r2SCAN run on ordered Hf0.5Ti0.5N (space group P4/mmm, No. 123) finished: second-order elastic constant C13 = 119.4 GPa, second-order elastic constant C33 = 632.0 GPa, second-order elastic constant C44 = 149.5 GPa, isotropic Poisson ratio (VRH) = 0.237, polycrystalline longitudinal sound velocity = 7.333 km s⁻¹, polycrystalline transverse sound velocity = 4.305 km s⁻¹